[MACE-MPA-0 (machine-learned potential)] PdSbSr in P63/mmc, no. 194, neutral B interstitial (B_i), 24-atom supercell, elemental reference states: formation energy = 1.62 eV
[vdW-DF-cx] ordered Cs0.5K0.5CdP in P-3m1, no. 164, neutral P monovacancy (V_P), 24-atom supercell, elemental reference states (remark: doubtful: it includes the strain energy of another functional's geometry): formation energy = 2.40 eV
[r2SCAN] Al3Ge2NiSr3 in P31m, no. 157, neutral Ge monovacancy (V_Ge), 27-atom supercell, elemental reference states: formation energy = 0.78 eV
[r2SCAN] Au9LaZn3 in P-1, no. 2, neutral La-on-Au antisite (La_Au) (12-fold site), 26-atom supercell, elemental reference states: formation energy = -0.28 eV
[r2SCAN] double perovskite Ba2MoNiO6 in Fm-3m, neutral Ni-on-Mo antisite, 40-atom cell, from the pure elements (remark: not the ground state): formation energy = 8.83 eV
[rVV10] HfS2SnTe2 in P3m1, no. 156, neutral Te-on-S antisite (Te_S) (next to 3 Hf), 24-atom supercell, elemental reference states: formation energy = 1.44 eV
[HSE06] Na4O5U in I4/m, no. 87, neutral O monovacancy (V_O) (5-fold site), 40-atom supercell, elemental reference states (remark: doubtful: it includes the strain energy of another functional's geometry): formation energy = 4.89 eV
[r2SCAN] strontium hafnate in R-3c, no. 167, neutral O monovacancy (V_O), 30-atom supercell, elemental reference states (remark: doubtful): formation energy = 7.05 eV